Computed values

1. hydroxylated α-cristobalite SiO2(101) (single silanols, 4.9 OH/nm²), band of the O-H stretch of weakly hydrogen-bonded OH bonded to Si (the lower in wavenumber of 2 such; one mode per cell) at the reacting site before the step O-H* + Si(nPr)Cl3 → O-SiCl3* + C3H8, 1.6 nm² cell: PBEsol (remark: not checked against measurements; rough, from few k-points) absolute IR intensity A per cell (E ∥ surface, both directions summed) 540 km/mol